Q: What does r2SCAN give for Ti2NiRu (P4/mmm)?
A: The interband imaginary permittivity ε″ at 3 eV is 28 and the interband imaginary permittivity ε″ at 5 eV is 12.

Q: What does r2SCAN+U give for Li6FeBr8 (I4/mmm)?
A: The electron DOS effective mass is 15 m₀, the CB effective density of states at room temperature is 1.4e+21 cm⁻³, the energy of the next same-spin conduction band above the lowest conduction band is 0.21 eV, the mh* (DOS) is 20 m₀, the hole effective density of states (Nv) at room temperature is 2.2e+21 cm⁻³ and the VB1–VB2 splitting in the spin channel of the VBM is 0.05 eV.

Task: estimate the r2SCAN result for Ti4ON3 (Pm-3m).
Answer: volume-specific absorption cross-section σ_abs/V of a small sphere in H₂O (400–700 nm) 55 μm²/μm³ and volume-specific absorption cross-section σ_abs/V of a small sphere in H₂O (700–1350 nm) 1.5 μm²/μm³

Task: estimate the r2SCAN result for Hf9Mo4S (P6_3/mmc).
Answer: electric field gradient (EFG) Vzz at sulfur nuclei -2.81 ×10²¹ V/m², η of the EFG at S 0.00, S quadrupolar coupling magnitude 4.72 MHz and S NQR frequency ν_NQR (highest line) 2.36 MHz

Task: estimate the r2SCAN result for ordered MgIn0.2Ga0.8 (P4/mmm).
Answer: atomic volume 19.5 Å³/atom

Task: estimate the r2SCAN+rVV10 result for C11H9N5S (P-1).
Answer: distance to the convex hull 277 meV atom⁻¹, cohesive energy 5.02 eV/atom and theoretical density 1.46 g/cc

Q: What does r2SCAN give for Bi3ScCr2O12 (C2/c)?
A: The mean net atomic charge of Bi from Bader analysis is 2.07 e, the mean net atomic charge of Sc from Bader analysis is 2.12 e, the mean net atomic charge of Cr from Bader analysis is 2.20 e and the mean net atomic charge of O from Bader analysis is -1.06 e.

Q: What does r2SCAN shifted to the HSE06 gap give for Cs4WF10 (I4)?
A: The n(E ⊥ c) at 589 nm is 1.51 and the refractive index nc at 589 nm is 1.50.